| Formula | System | Method | Remark | ΔE of the conversion reaction [eV] |
|---|---|---|---|---|
| Y2O3 (bixbyite), (111) surface, no adsorbates | reaction Y* + TiF4(g) → [1 Ti in Y's place, with 1 F adsorbed]* + YF3(g) at a top Y atom (originally bonded to 5 O), 1.94 nm² cell | HSE06-D3(BJ)//r²SCAN+rVV10 | not checked against measurements | -0.43 |